Computed values

Crystal & Symmetry & System & Theory & Remark & Result \\
\hline
AlN & P63mc & Sn on Al's site at the I1 stacking fault on (0001), charge +1 & DFT (r2SCAN) & not checked against measurements & dopant segregation energy at the site closest to the fault plane, taken from the side of the polar fault with the lower dopant energy, negative values meaning segregation is favored 0.000 eV; minimum segregation energy over sites near the planar fault, for the side of the polar fault on which the defect has the lower energy, negative if bound to the fault -0.001 eV \\
3C-SiC & F-43m & V on Si's site, charge +1, no free-carrier scattering, 1e20 defects/cm³ & PBEsol (partly with r2SCAN force constants) + T-matrix and Boltzmann transport & the same calculation in r2SCAN missed its lab check on dopants that give free carriers; the defect's scattering is probably a little low; may not be converged in the phonon mesh; from a small supercell, whose images affect the defect strongly & phonon thermal conductivity degradation (T = 300 K) 45 %; 300 K thermal resistivity rise due to defects 1.7 m K/kW \\
CH₃NC(CH₂)NCH₃(ads) on CoSi₂(111) with Si termination and a precoverage of 16.1 Si/nm² & - & slab cell with a surface area of 1.12 nm² & RPBE//rev-vdW-DF2 & the same calculation in rev-vdW-DF2 missed its lab check on clean surfaces & formation energy referenced to gas-phase CH₄, NH₃ and H₂ 6.02 eV; adsorption energy relative to that on the clean surface (positive = destabilized) 0.24 eV \\
HfO₂/nitrided SiO₂ bilayer on a (001)-oriented silicon substrate & - & O atom (bonded to 2 Si at 1.62 to 1.72 Å with an angle of 144°; 3.4 Å from the defect's centre; 1.2 Å into the amorphous SiO2 from the Si/SiO2 interface at the channel's lower face) at a Si dangling bond (backed by three Si) (charge -1; 0.2 Å into the Si from the Si/SiO2 interface at the channel's lower face) in a stack & r2SCAN ΔSCF on HSE06 geometries & atoms' shifts narrowly missed their lab check; one small model of the interface & O 1s core-level shift relative to the mean binding energy inside the defect-free amorphous SiO₂ on the channel's upper face -0.72 eV \\
a-InGaZnO (In:Ga:Zn = 5:1:3) & - & O atom (bonded to 1 In and 2 Ga; 3.19 Å from the defect) at interstitial H (charge +1; as a hydroxyl; nearest metals In at 2.3 Å, In at 2.5 Å, In at 2.6 Å, Ga at 2.6 Å and In at 3.2 Å) & DFT (r2SCAN) & such values missed their lab check; a learned potential made the glass & ¹⁷O quadrupolar coupling constant C_Q 4.71 MHz; ηQ 0.14 \\
Si–N bond-breaking reaction between NH₃ and Si(OH)₃-NHSiH₃ (silicon nitride in the cluster approximation) under aqueous conditions & - & plus 3 explicit H2O, etchant conc. 1 M, proceeding associatively & r2SCAN-D4/SMD//B3LYP-D4 & this method missed its lab check; the change with temperature is unreliable; ωB97M-V's Si-N barriers are far below those from measured etch rates & log10(k_Eyring/s⁻¹) per bond at 80 °C with 1 mol/L etchant -1.0 \\
near-interfacial V_O in an amorphous Al₂O₃/InGaZn₄O₇ bilayer, both layers amorphous & - & 2.1 Å into the amorphous Al2O3 from interface 2, total charge +1, reaction: H in the O vacancy → the vacancy + H on a nearby anion & DFT (r2SCAN) & one path at one site in one model; the reactants have a lower arrangement; not checked against measurements & Ea,fwd 1.20 eV; total-energy change from initial to final state 0.14 eV \\
(2×1)-reconstructed Si₀.₅Ge₀.₅(100) surface with every dimer atom capped by a single Cl & - & recoil ejection of GeCl from the surface, kick along the outward normal to the group GeCl as a whole, which has 2 Ge-Ge and 1 Ge-Si bonds to the surface and whose Ge lies 2.05 Å below the highest atom, 1.22 nm² cell at 0 K, one trajectory after a recoil of 7.011 eV & r2SCAN molecular dynamics & - & peak restoring force on the GeCl group 3.81 eV/Å; Δz(GeCl) at peak force 1.12 Å; ejection angle from the surface normal as the GeCl clears the surface 28 degrees; parallel kinetic energy E∥ of GeCl on clearing the surface 0.13 eV; rovibrational kinetic energy of GeCl as it clears the surface 0.14 eV; slab kinetic energy as GeCl clears the surface 0.84 eV \\
the reaction Al(CH3)(Cp)* → Al(Cp)* + CH3* on Al-terminated Al3Ta(110) & - & - & rev-vdW-DF2 & this method puts whole depositions too far uphill & energy of reaction with all species adsorbed separately 0.20 eV \\
the reaction CHCHC* → CCHC* + H* on Ir(211) & - & - & RPBE//rev-vdW-DF2 & not checked against measurements & energy of reaction with all species adsorbed separately 0.43 eV \\
α-gallium(III) nitride & - & vacancy–phosphorus complex (V_N–P_N), charge 0, spin 1/2, about Cs symmetry, nucleus: P with 4 Ga at 2.21 to 2.26 Å, part of the defect, 3.57 Å from the atom with the most spin & DD-PBE0 on HSE06 geometries & - & Voronoi atomic spin population ρ -0.004 electrons \\
gas-phase reaction BiH2(SMe) → BiH + MeSH & - & - & r2SCAN-D4//PBE0-D3(BJ) & not checked against measurements; spin-orbit coupling is treated only roughly & molar enthalpy of reaction, Δ_rH_m, at 298 K 53.5 kJ mol⁻¹ \\
Ti(C₂H₄)(CH₃)Cl₂(ads) → Ti(CH₃)Cl₂(ads) + C₂H₄(ads) on Al₃Ti(110) with Al termination & - & - & rev-vdW-DF2 & - & titanium-carbon distance in the activated complex (bond being broken) 3.90 Å; ν_imag of the transition state (magnitude, slab frozen) 46 1/cm; q_ads(TS), net Bader charge -2.30 e; zero-point energy correction to the forward activation energy -0.03 eV \\
beta-gallia & - & vacancy–fluorine complex (V_O–F_O), lowest-energy state along the hop path & DFT (PBEsol) & the pair may not be bound; a rival form or path lies close; not checked against measurements & ΔV_rel (q = +3, EF = EV) 6.8 Å^3; trace of the relaxation volume tensor for q = +3, EF at the CBM 28.8 Å^3 \\
non-crystalline Si₃N₄ with 4.3 surface NH₂ and 4.3 surface NH per square nanometer & - & reaction [C5H9O2]* + Mo(CO)6 → [C5H9O2]Mo(CO)5* + CO at a full inhibitor layer of pivalic acid (bound by tBuCOOH + NH2* → C5H9O2* + NH3; 3.4 per nm²), less one molecule per cell,, A = 1.16 nm², P = 10 Pa & transition-state theory on optB88-vdW//r2SCAN+rVV10 & not checked against measurements; its edge-sharing tetrahedra may be unusually reactive; one patch of a glass that a learned potential made; the slab has a lower form; with estimated vibrations & log10 of the net rate per site in s⁻¹ at 150 °C, ignoring competing reactions -7.8; log10 of the net rate per site in s⁻¹ at 250 °C, ignoring competing reactions -6.3; log10 of the net rate per site in s⁻¹ at 350 °C, ignoring competing reactions -5.3 \\
bimolecular gas-phase abstraction step SiH₃ + TaBr₅ → SiH₃Br + TaBr₄ & - & - & collision theory for hard spheres 5 Å across & not checked against measurements; no saddle was found, and the real rate may be far lower & upper bound on log10(k∞/cm³ molecule⁻¹ s⁻¹) at 100 °C -9.4; upper bound on log10(k∞/cm³ molecule⁻¹ s⁻¹) at 200 °C -9.3; upper bound on log10(k∞/cm³ molecule⁻¹ s⁻¹) at 300 °C -9.3; upper bound on log10(k∞/cm³ molecule⁻¹ s⁻¹) at 400 °C -9.3 \\